First-principles data

With r2SCAN meta-GGA, we obtain for BaMn2Co4Ge2 (P4/mmm) a ΔE_f of -0.2 eV/atom. Calculations on Fe8Co16Sn7B (iron cobalt tin boride) (Fm-3m) with DFT (PBEsol) yield a site magnetic moment (max.) of 2.78 Bohr magnetons, a saturation magnetic polarisation J_s of 1.21 T, a magnitude of the spin polarisation P at the Fermi energy of 50 % and an energetic preference for ferromagnetism over the lowest-lying alternative ordering of 46 meV per magnetic atom. Calculations on a K2Ba6Ge4Te5(301) slab (C2) with r²SCAN+rVV10 (remark: may be polar) yield a surface formation energy of 0.5 J/m2. Calculations on Li3SbO4 (P2/c) with r2SCAN meta-GGA yield a calculated density of 4.55 g cm⁻³, a formation energy with respect to competing phases of -42 meV/atom and a cohesion energy of 4.35 eV/atom. Calculations on Zr2Co5GeB2 (P4/mbm) with r2SCAN meta-GGA yield a site magnetic moment (max.) of 0.85 Bohr magnetons, a saturation magnetic polarisation J_s of 0.00 T, a magnitude of the spin polarisation P at the Fermi energy of 0.00 % and an energetic preference for ferromagnetism over the lowest-lying alternative ordering of -14 meV per magnetic atom. With the study of doping limits (r²SCAN, against HSE06's band edges), we obtain for InAl11O17 (indium aluminum oxide) (P63/mmc) a p-type doping limit relative to the valence band maximum of 1.67 eV. Calculations on Ba3SiO5 (I4/mcm) with r²SCAN+rVV10 yield a calculated E_gap of 3.9 eV. With r²SCAN+rVV10, we obtain for SrPbSeS (P4/mmm) a G of 30 GPa and a modulus of elasticity in tension of 76 GPa. With optB86b-vdW, we obtain for a TaTeS(0001) slab (P-3m1) a vacuum work function of 5.0 eV. Calculations on Li2Mg5In2O9 (lithium magnesium indium oxide) (C2/m) with r²SCAN+rVV10 yield an average volume per atom of 10 Å³/atom. Experimentally, Hg(NO3)2 (phase not stated) has a density of 4.3 g/cm³ (298 K). Calculations on Hg(NO3)2 (Ccce) with r²SCAN+D4 yield a calculated density of 5.48 g cm⁻³. With r2SCAN meta-GGA, we obtain for GaZrF7 (gallium zirconium fluoride) (P21/c) a ΔE_f of -3.5 eV/atom.